Calculated properties

We ran optB88-vdW//rev-vdW-DF2 on CCHCHC/MoSi2(10-11) (hexagonal phase, Si termination) (remark: the same calculation in rev-vdW-DF2 missed its lab check) and found that its formation energy referenced to gas-phase CH4 and H2 is 4.83 eV.
When the tetragonal polymorph of ZrO2 (P42/nmc) with 6.25% of its cation sites taken by Sr and 6.25% by Mo (zero pressure, one Zr28Sr2Mo2O64 SQS) is calculated with DFT-PBEsol (remark: the same calculation in r2SCAN+rVV10 missed its lab check), the relative energy with respect to the ferroelectric Pca2_1 phase is -26.6 meV per formula unit.
When a single Ti adatom on Ti(0001) under 3% of biaxial compression is calculated with DFT-PBEsol (remark: the same calculation in r2SCAN+rVV10 missed its lab check on metal adatoms; the program warned about an electronic state; the clean slab's structure differs between functionals), the adsorption energy relative to the free atom (negative = bound) is -5.290 eV.
When the band of the antisymmetric N-H stretch of weakly hydrogen-bonded NH2 bonded to Si (one mode per cell) at the reacting site after the step N-H* + Hf(NMe2)4 → N-Hf(NMe2)3* + HNMe2 on amorphous Si3N4 with 4.3 NH2 and 4.3 NH per nm² (1.2 nm² cell) is calculated with DFT-PBEsol (remark: one small patch, and a learned potential made the glass; the product may have lower forms), the average bond length for the stretching mode is 1.026 Å.
When CCCHO adsorbed on Rh(100) is calculated with optB88-vdW//rev-vdW-DF2 (remark: the same calculation in rev-vdW-DF2 missed its lab check), the formation energy relative to CH4(g), H2O(g) and H2(g) is 3.60 eV.
We ran r2SCAN+rVV10 on CF2 adsorbed on the clean IrO2(110) surface (intact molecule, surface coverage 0.83 nm^-2) (remark: the thin slab distorts; at best metastable, as a reacted form is lower in r2SCAN+rVV10) and found that its shortest interfacial C-Ir bond, adsorbate C to substrate Ir is 2.08 Å, its shortest interfacial C-O bond, adsorbate C to substrate O is 1.44 Å and its largest Δr(C–F) upon adsorption is 0.043 Å.
We ran r2SCAN + Landauer transport on Si at the Σ19 symmetric tilt GB with boundary plane (116) and tilt axis [1-10] in bcc W (substitutional solute on the W site, 1.62 atoms nm⁻²) (remark: this method missed its lab check on pure metals' clean boundaries; the functionals differ widely on the added resistance; may not be converged) and found that its impurity-induced excess boundary resistance (resistance × area) is 0.020 fΩ m², its resistance-area product is 1.32 fΩ m², its average reflection probability R is 53.7 % and its area-normalized Landauer conductance is 0.4061 ×10¹⁵ S/m².
We ran DFT-HSE06 on a Si atom (bonded to 3 O at 1.60 to 1.66 Å and 1 C at 1.91 Å; 4.6 Å from the defect's centre; 0.8 Å into the amorphous SiO2 from the interface) at interstitial H (charge +1; at the interface) in a stack of N-incorporated SiO2 on 4H-SiC(11-20) (remark: one small model of the interface) and found that its ground-state intrinsic atomic orbital charge q_IAO of Si is 1.66 e.
We ran DFT-HSE06 on the Hf-Mg pair (Hf(Al)–Mg(Al)) in θ-alumina (minimum-energy configuration at every charge state) (remark: the supercell may bias an open shell's anisotropy; not checked against measurements) and found that its variation in defect formation energy with Fermi level at the top of the valence band, charge state +1, isotropic volume change of -1.5% is 326 meV, its variation in defect formation energy with Fermi level at the top of the valence band, charge state +1, isotropic volume change of +1.5% is -323 meV, its strain-induced shift in formation energy under -2% in-plane biaxial strain on (001), q = +1, EF = E_VBM is 634 meV, its strain-induced shift in formation energy under +2% in-plane biaxial strain on (001), q = +1, EF = E_VBM is -654 meV, its formation energy relative to the unstrained crystal at -1% strain under [100] uniaxial stress, charge +1, Fermi energy at the valence band edge is 79 meV and its formation energy relative to the unstrained crystal at +1% strain under [100] uniaxial stress, charge +1, Fermi energy at the valence band edge is -80 meV.
When gaseous AlFBr (name: bromofluoroaluminium) is calculated with binary-encounter-Bethe (BEB) theory on G0W0 levels//ωB97X-D3(BJ) (remark: this method missed its lab check), the maximum total electron ionization cross section σ_max is 8.12 Å².
We ran DFT-HSE06 on the C-Y pair (C(O)–Y(Hf)) in m-hafnium oxide (charge +2, spin 1/2, on the O site with 3 Hf at a mean 2.08 Å, about C1 symmetry, nucleus: O with 1 C at 1.37 Å, 1 Hf at 2.12 Å and 1 Y at 2.29 Å, 1.37 Å from the atom with the most spin) and found that its ¹⁷O Fermi contact term is -14.1 MHz, its ¹⁷O dipolar hyperfine coupling T (A∥ = a_iso + 2T) is -21.3 MHz, its quadrupolar coupling constant χ of oxygen-17 is -7.70 MHz, its quadrupole asymmetry parameter is 0.49, its spin density integrated over the atom's Voronoi cell is 0.121 electrons and its integrated s spin density inside the atomic PAW sphere is 0.002 electrons.
When the band of the bend of OH bonded to Ga (the lower in wavenumber of 2 such; one mode per cell) at the reacting site after the step O-ZrCl3* + H2O → O-ZrCl2(OH)* + HCl (earlier: ZrCl4 binds at O-H and loses Cl as HCl) on OH-terminated amorphous InGaZnO4 (6.9 OH nm⁻²) (cell covering 1.2 square nanometres) is calculated with r2SCAN+rVV10 (remark: not checked against measurements; one small patch, and a learned potential made the glass; other bonds also changed, which the equation doesn't show; the product may have lower forms), the IIR per cell (E ⊥ surface) is 11 km/mol.
When Mg on Si's site next to P on Si's site in alpha-quartz SiO2 (P3221) (net spin 1 μB at charge 0 and 0 μB at charge -1) is calculated with HSE06 + one-dimensional multiphonon theory (remark: other routes probably dominate; such values missed their lab check badly, and real capture can be far faster), the direct MPE hole capture cross section at 300 K (initial charge -1) is 3.8e-18 cm², the direct MPE hole capture cross section at 150 K (initial charge -1) is 5.6e-18 cm², the direct MPE hole capture cross section at 450 K (initial charge -1) is 4.1e-18 cm², the hole capture coefficient Cp at 300 K by direct multiphonon capture, initial charge state -1 is 2.1e-11 cm³/s and the Ea(σp) near 300 K, q = -1 before capture is 0.00 eV.
When an O atom (neighbours Ga at 1.80 Å (which has 4 O), Ga at 1.85 Å (4 O), Zn at 2.00 Å (4 O); 3.36 Å from the defect) at an O vacancy (charge +2; the missing O was bonded to 2 Ga and 1 Zn; nearest metals Zn at 2.6 Å, Ga at 2.9 Å, Ga at 3.0 Å, Ga at 3.1 Å and Ga at 3.2 Å) in amorphous GaZnO_x (Ga/Zn = 2/1) is calculated with r2SCAN with a full core hole (remark: such values missed their lab check; a learned potential made the glass), the O K-edge NEXAFS onset shift referenced to the same atom without the defect is 0.07 eV and the centre-of-gravity shift of the O K-edge absorption spectrum with respect to the same atom in the defect-free cell is -0.03 eV.
When a hydroxyl's O at interstitial H (charge +1) in amorphous In-Ga-Zn oxide (In:Ga:Zn = 1:3:2) is calculated with r2SCAN ΔSCF (remark: a learned potential made the glass; without the cell's charged background, about 0.2 eV higher per unit of positive charge; some sites include a lasting rearrangement of the glass), the O 1s core-level shift (CLS) from the mean O 1s binding energy of the defect-free film, averaged over the 6 sites with 1 In and 1 Ga nearest neighbours is 1.38 eV, the avg. ΔBE(O 1s) (4 sites bonded to 1 In + 1 Ga + 1 Zn, vs. mean O BE of the defect-free film) is 1.60 eV, the O 1s core-level shift (CLS) from the mean O 1s binding energy of the defect-free film, averaged over the 3 sites with 1 In and 1 Zn nearest neighbours is 0.85 eV and the O 1s core-level shift (CLS) from the mean O 1s binding energy of the defect-free film, averaged over the 5 sites with 1 In and 2 Zn nearest neighbours is 1.38 eV.
We ran DFT-PBEsol on Zn5 cluster adsorbed on clean RuO2(110) (most stable of the structures adsorbed flat) (remark: the slab's magnetism may be an artefact) and found that its min. d(Zn–Zn), intracluster is 2.50 Å, its nearest-neighbor distance to a surface O atom is 1.89 Å, its Q_Bader of the cluster is 2.78 e, its total Hirshfeld spin moment of the cluster is 0.0 μ_B and its cluster–support adhesion energy, E_adh (gas-phase cluster fixed in the adsorbed geometry as reference, positive for binding) is 7.51 eV.
When a vacant O lattice site in monoclinic zirconia (3-coordinated O site, charge-neutral, defect density 1×10²⁰ cm⁻³) is calculated with HSE06 (partly with r2SCAN force constants) + T-matrix and Boltzmann transport (remark: the same calculation in r2SCAN missed its lab check; the change in the bonds probably reaches beyond the atoms calculated; the host's anharmonic force constants fit less well than usual; a lower structure may have been missed; this charge state may not be the stable one), the mode-averaged phonon-defect scattering rate at ν = 1.5 THz is 1.2 ns⁻¹, the mode-averaged phonon-defect scattering rate at ν = 2 THz is 4.2 ns⁻¹, the mode-averaged phonon-defect scattering rate at ν = 3 THz is 53 ns⁻¹, the mode-averaged phonon-defect scattering rate at ν = 4 THz is 59 ns⁻¹, the mode-averaged phonon-defect scattering rate at ν = 6 THz is 61 ns⁻¹ and the mode-averaged phonon-defect scattering rate at ν = 8 THz is 74 ns⁻¹.
When gaseous Ir(OMe) (name: methoxoiridium) is calculated with binary-encounter-Bethe (BEB) theory on G0W0 levels//ωB97X-D3(BJ) (remark: not checked against measurements), the maximum total electron ionization cross section σ_max is 12.7 Å² and the electron ionization (EI) cross-section peak energy is 72 eV.
When a trivalent silicon defect (neighbors: 2 Ge + 1 Si) near the interface of Si-lattice-matched strained Si0.75Ge0.25(001) with a HfO2-on-SiO2 dielectric (0.6 Å into the Si0.75Ge0.25 from interface 4, the lower (001) face of Si0.75Ge0.25 against SiO2, total charge 0, reaction: Si-F → bare Si + F in a nearby bond) is calculated with HISS (remark: one path at one site in one model; more than one step, with one saddle converged; not checked against measurements), the activation energy of the forward reaction is 2.72 eV and the activation energy for the reverse reaction, Ea,r is 0.71 eV.
When a SrTiO3-based perovskite alloy with 4 Ca on the Sr sublattice and 4 Hf on the Ti sublattice per 8 formula units (stress-free P1 structure, one SQS configuration, axes of the pseudocubic cell with a ≤ b ≤ c) is calculated with r2SCAN+rVV10 (remark: not checked against measurements), the lattice parameter a is 3.944 Å, the unit-cell edge length b is 3.947 Å, the c lattice parameter is 3.953 Å and the volume per f.u. is 61.53 Å³.
When the reactant complex of the gas-phase ligand exchange Mo((CH3)3CN)2Cl2 + SiH3N(CH3)2 → Mo((CH3)3CN)2(N(CH3)2)Cl + SiH3Cl (S = 0) is calculated with r2SCAN-D4//ωB97X-D3(BJ) (remark: not checked against measurements), the 298 K enthalpy referenced to the isolated reactants is -40.2 kJ mol⁻¹.
We ran HSE06 on r2SCAN geometries on a Zn atom (bonded to 4 O; 2.84 Å from the defect) at interstitial H (charge +1; as a hydroxyl; nearest metals Zn at 2.3 Å, Zn at 2.5 Å, Zn at 2.8 Å, Ga at 3.1 Å and Zn at 3.1 Å) in amorphous In-Ga-Zn oxide (In:Ga:Zn = 3:1:2) (remark: such values missed their lab check; a learned potential made the glass) and found that its ⁶⁷Zn quadrupole coupling C_Q (eQV_zz/h) is 13.1 MHz.
We ran RPBE//rev-vdW-DF2 on the reaction IrCl(CO)3* → IrCl(CO)2* + CO* on Ir(111) precovered with 7.8 O per nm² (1.03 nm² cell) (remark: the layer rearranges into a higher form than its reference, and a lower one may exist) and found that its activation barrier relative to the adsorbed reactant is 0.40 eV, its apparent activation barrier, referenced to the gas-phase reactant is 0.35 eV and its ΔETS relative to the clean surface (gas-phase reference for both) is 1.88 eV.
We ran HSE06 on r2SCAN+rVV10 geometries on a bilayer of PtSSe (Se-Pt-S from the bottom) on PtSe2 in AbC AcB stacking (stacking notation starts at the bottom, capitals mark anions, common in-plane lattice imposed on the layers) (remark: not checked against measurements) and found that its calculated band gap Eg is 1.45 eV.
When the reaction La-O + NH3 → La-NH2 + H-O of one molecule with one La-O bond in La2O3 in non-crystalline form (transition state at a representative La–O bond (2.46 Å), attacked La environment 7 O, leaving O environment 4 La at 104°, 106° and 135° to the bond) is calculated with r2SCAN+rVV10 (remark: a learned potential made the glass; other bonds change too; the attacked bond doesn't fully break), the Bader effective charge of the La being attacked is 2.10 e, the net Bader charge on the departing O is -1.36 e, the net Bader charge on the reacting molecule's N is -1.42 e and the net Bader charge on the transferring H is 0.51 e.
We ran HSE06 on r2SCAN geometries on a Zn atom (bonded to 4 O; 3.08 Å from the defect) at interstitial H (charge -1; as H on metal; nearest metals Zn at 1.7 Å, Zn at 1.7 Å, Zn at 3.1 Å, Zn at 3.1 Å and Zn at 3.3 Å) in amorphous multicomponent oxide with In, Ga and Zn cations in a mole ratio of 1:3:6 (remark: such values missed their lab check; a learned potential made the glass; usually not the lowest form at this charge) and found that its ⁶⁷Zn quadrupole coupling C_Q (eQV_zz/h) is -29.9 MHz.
We ran HSE06 on r2SCAN geometries on an O atom (bonded to 1 In, 1 Ga and 2 Zn at 1.82 to 2.11 Å) in amorphous multicomponent oxide with In, Ga and Zn cations in a mole ratio of 2:1:2 (pristine structure from quench run 5) (remark: such values missed their lab check; a learned potential made the glass) and found that its ¹⁷O QCC (C_Q) is -3.01 MHz.
When an O atom (bonded to 3 Ga; 3.04 Å from the defect) at an O vacancy (charge 0; the missing O was bonded to 3 Ga; nearest metals Ga at 1.4 Å, Ga at 1.5 Å, Ga at 2.3 Å, Ga at 3.3 Å and Ga at 3.3 Å) in am-Ga2O3 is calculated with DFT-r2SCAN (remark: not checked against measurements; a learned potential made the glass; with the core hole its sign may differ), the O 1s binding energy shift in the initial-state approximation, relative to the O mean in the pristine film is 0.87 eV and the initial-state O 1s core-level binding energy shift relative to the same atom in the defect-free structure is 0.28 eV.
We ran DD-r2SCAN on the P-H pair (P(Si)–H(i)) in tetragonal zirconium silicate (I41/amd, #141) (minimum-energy configuration at every charge state) (remark: not checked against measurements) and found that its relaxation volume ΔV_rel of the 0 charge state is 0.0 Å³, its rate of change of formation energy with (001) in-plane biaxial tensile strain at charge 0 is 13 meV/%, its rate of change of the formation energy with uniaxial-stress tensile strain along [100], q = 0, lowest value over orientations is -3 meV/% and its strain sensitivity of the defect formation energy under [100] uniaxial tensile stress, signed maximum over orientations (q = 0) is 16 meV/%.
When an ordered monolayer of the thiol C6H6S (R-SH → RS* + ½ H2, R = phenyl) on bare CoSi2(111), ending in a Si-Co-Si trilayer is calculated with BEEF-vdW on rev-vdW-DF2 geometries (remark: this kind of calculation missed its lab check), the energetically most favourable coverage on a per-molecule basis, of 3.28 and 4.1 is 3.28 molecules/nm².
When the reaction Na-O + H2 → Na-H + H-O of one molecule with one Na-O bond in amorphous Na2Si2O5 (at one 2.34 Å bond picked for a low transition state and for a low product, with the attacked Na bonded to 4 O, and the leaving O to 1 Si and 3 Na at angles of 101°, 104° and 135° to the bond) is calculated with r2SCAN+rVV10 (remark: barely checked against measurements; a learned potential made the glass; other bonds change too; probably about 0.2 eV too low, to judge by coupled cluster on molecules; the search is unsure in glasses with a metal; the attacked bond doesn't fully break), the energy of the transition state with respect to the separated reactants (free molecule and glass) is 0.90 eV and the activation energy relative to the molecule's lowest-energy state next to the bond is 1.04 eV.
When interstitial B (B(i)) in cubic gallium phosphide (at the chemical-potential limit giving the lowest formation energy, Δμ(B) = -0.2 eV (elemental reference)) is calculated with r2SCAN with HSE06 band edges (remark: a lower state may be missing; not checked against measurements), the E_form at the VBM (q = +3) is 3.13 eV, the E_form at the VBM (q = +2) is 3.16 eV, the E_form at the VBM (q = +1) is 3.15 eV, the E_form at the VBM (q = 0) is 4.61 eV, the E_form at the VBM (q = -1) is 6.08 eV and the E_form at the VBM (q = -2) is 8.36 eV.